Calculated properties

Within ωB97X-D3(BJ), gaseous SeOF3⁻ (singlet, anion of: trifluorooxoselenium) is found to have a largest angle subtended at Se by F and O of 104 degrees.